Computed values

Formula, Space group, System, Method, Remark, Ionisation energy [eV], experiment
MgZn2S3, P3m1, "(11-20) surface, 5.8 Å film", DFT-LDA, -, 6.05, -
(0001)-oriented trigonal tellurium surface, -, 11.9 Å thick, HSE06 hybrid DFT, -, 5.38, Te (P3121): ionisation energy = 4.9 eV (photoemission threshold)
CsICl2 (cesium dichloroiodate), R-3m, "(11-20) surface plane, 6.0 Å thick", PBE+D3(BJ), -, 6.01, -
GaS (gallium monosulfide), R-3m, "sheet, 2L", vdW-DF, -, 5.80, GaS (P63/mmc): ionisation energy = 6.5 eV
Ge2BiSb3Te8, Cm, "sheet, thickness 1 layer", r²SCAN+rVV10, doubtful, 4.67, -
C (carbon), -, "substitutional Ge in a sheet, substitution level 1/32", RPBE, -, 4.35, -
(11-20)-oriented CdHgSTe surface, R3m, 4.4 Å thick, r2SCAN meta-GGA, -, 5.68, -
(11-20)-oriented rhombohedral lanthanum aluminium oxide surface, -, 8.0 Å thick, DFT (PBEsol), -, 6.22, -
ZnSnAsP, Cc, "(010) surface, 12.2 Å film", DFT-LDA, -, 5.18, -
(11-20)-oriented InGaPAs surface, R3m, 6.2 Å thick, DFT (PBE), -, 5.13, -
SnO2, P3221, "(0001) surface, 10.6 Å film", DFT (PBE), -, 7.47, SnO2 (P42/mnm): ionisation energy = 7.9 eV (valence band maximum relative to vacuum)
Na3Ag2F5, Immm, "(010) surface, 7.3 Å film", DFT (PBE), -, 5.06, -